According to r2SCAN, SrSn3 (#166) has a reflectance at a wavelength of 450 nm of 69 %, a reflectance at a wavelength of 550 nm of 68 %, a reflectance at a wavelength of 633 nm of 69 % and a reflectance at a wavelength of 650 nm of 70 %.
According to r2SCAN, Pd2ZrIn (#225) has a real permittivity ε′ at 633 nm of 3.6 and an optical dielectric constant (imaginary part, 633 nm) of 9.4.
According to r²SCAN+U+rVV10, Tl3Mn2Cl7 (#139) has a largest sphere-integrated spin magnetic moment of 4.42 μ_B.
According to r²SCAN+rVV10, CuAsBr (R-3m) has a real permittivity ε′ at 633 nm of 8.0 and an optical dielectric constant (imaginary part, 633 nm) of 5.2.
At the HSE06 level, BaPbGeS4 (P21/m) shows a computed Eg of 3.18 eV.
At the r²SCAN+rVV10 shifted to the HSE06 gap level, KSiSe3 (#2) shows a n (λ = 589 nm, E at 8° to c) of 2.31, an index of refraction at 26° to the b-axis for a wavelength of 589 nm of 2.44 and a RI at 589 nm (vibration direction 46° from a) of 3.38.
According to r²SCAN+rVV10 shifted to the HSE06 gap, Sr2ZnSb2 (#72) has a long-wavelength refractive index of 3.19, an ion-clamped dielectric constant of 10.2, an optical constant n at 589 nm of 4.09, a long-wavelength refractive-index anisotropy of 0.189, an optical anisotropy Δn (589 nm) of 0.521 and a direct optical absorption onset E_onset at 1 μm⁻¹ of 1.14 eV.
At the r²SCAN+rVV10 level, KCuHg2Br6 (#1) shows a Br 4p PDOS per atom integrated over occupied states of 5.5 and a DOS-weighted average of E − E_VBM over occupied Br 4p states of -3.02 eV.
According to r²SCAN+U, MgCoSiO4 (Pnma) has a me*[010] of 10 m₀.
According to r2SCAN, NiCu7 (#225) has an Im ε_inter at ħω = 3 eV of 7.9 and an Im ε_inter at ħω = 5 eV of 5.8.
According to r2SCAN, Y2Pd21Si6 (#225) has a CIELAB lightness of 79, a CIELAB a* of 2, a CIE b* of 7 and a CIELAB chroma C* of 7.
At the HSE06 level, GaAmTeO6 (#163) shows a computed Eg of 3.21 eV.